Crystal  System  Theory  Remark  Result
a-In–Ga–Zn–O with cation ratio In:Ga:Zn = 1:4:1  Ga atom (bonded to 4 O; 3.84 Å from the defect) at interstitial H (charge -1; as H on metal; nearest metals Ga at 1.8 Å, In at 1.9 Å, Ga at 2.8 Å, Ga at 3.0 Å and Zn at 3.2 Å)  HSE06 on r²SCAN geometries  such values missed their lab check; a learned potential made the glass; usually not the lowest form at this charge  ⁷¹Ga quadrupole coupling constant (C_Q) -12.0 MHz
a-In–Ga–Zn–O with cation ratio In:Ga:Zn = 3:1:2  Ga atom (neighbours O at 1.86, 1.91, 1.98 and 2.13 Å; H at 1.66 Å; nearest metal Zn at 3.15 Å; 1.66 Å from the defect) at an O vacancy holding two H (charge 0; as two H on metals; the missing O was bonded to 2 In, 1 Ga and 1 Zn; nearest metals In at 2.0 Å, In at 2.2 Å, Ga at 2.3 Å, Zn at 2.8 Å and Ga at 3.3 Å)  LAK on r²SCAN geometries  such values missed their lab check; a learned potential made the glass; includes a lasting rearrangement of the glass  ⁷¹Ga quadrupole coupling constant (C_Q) 13.4 MHz; asymmetry parameter of the nuclear quadrupole interaction 0.58
In-Ga-O in the amorphous phase (In:Ga at. ratio 1:1)  Ga atom (bonded to 5 O; 3.14 Å from the defect) at an O vacancy (charge +2; the missing O was bonded to 3 In and 1 Ga; nearest metals In at 2.4 Å, In at 2.4 Å, Ga at 2.5 Å, In at 2.6 Å and Ga at 3.1 Å)  LAK on r²SCAN geometries  such values missed their lab check; a learned potential made the glass; includes a lasting rearrangement of the glass  ⁷¹Ga quadrupole coupling constant (C_Q) -14.5 MHz
In-Ga-O in the amorphous phase (In:Ga at. ratio 1:5)  Ga atom (with a share of the trapped electrons; neighbours O at 1.90, 1.90 and 1.94 Å; nearest metal Ga at 2.65 Å; 1.55 Å from the defect) at an O vacancy (charge 0; the missing O was bonded to 3 Ga; nearest metals Ga at 1.5 Å, Ga at 1.6 Å, Ga at 2.1 Å, Ga at 3.3 Å and Ga at 3.4 Å)  HSE06 on r²SCAN geometries  such values missed their lab check; a learned potential made the glass; the sign means little, as η is near 1  ⁷¹Ga quadrupole coupling constant (C_Q) -18.4 MHz; asymmetry parameter of the nuclear quadrupole interaction 0.94